Computed values

We ran vdW-DF3-opt2 on ordered ZnGeTe0.75Se0.25 [P3m1, #156] and found that its enthalpy of formation is 0.01 eV per atom.
We ran PET-OMAD-S+D3(BJ) (machine-learned potential) on Ga_Zn in F2N2Zn [C2/m, #12] (substituted fraction x = 1/7) and found that its energy of substitution is -0.43 eV.